Calculated properties

Compound & Symmetry & Case & Theory & Calculated widest gap near the Fermi level [eV] & Calculated gap between filled and empty levels [eV] \\
\hline
orthorhombic SrCaGa$_4$O$_8$ & #44 & neutral O self-interstitial (O$_{i}$), 28-atom cell & hybrid DFT (HSE06) & 4.456 & 4.456 \\